Simulation summary

Crystal  Symmetry  Method  Average interband ε₂ between 800 and 2500 nm
hexagonal intermetallic Zr2CuGa3  P63/mmc  r²SCAN  34
YAu2  I4/mmm  r²SCAN  13
hexagonal intermetallic Mo4Fe3  P6/mmm  r²SCAN  83
orthorhombic zirconium vanadium boride (ZrV3B4)  Pmm2  r²SCAN  38